DFT results

* Gd2RhIrB4 (space group P21/m), (101) surface: r2SCAN+rVV10 WF 2.81 eV
* Co4Mn3ScSb4 (space group P-43m, no. 215), double counting: fixed, bands: r2scan, kelvin: 600, wavelength: 5000: r2SCAN+DMFT at 600 K with no U on the anions and a fixed double counting, paramagnetic, from the conductivity under 0.5 eV DMFT plasma energy from the partial conductivity sum rule with a cutoff of 0.5 eV 2.72 eV